Computed values

formula; case; theory; result
CdCl2; sheet, two stacked monolayers, same orientation, chlorine above deeper-lying chlorine; PBE+D3(BJ); binding energy per unit area between the two layers 0.181 J/m^2
BiSbSeTe2; sheet, 2L, θ = 180°, Te atop Sb; HSE06; theoretical minimum direct band gap 0.820 eV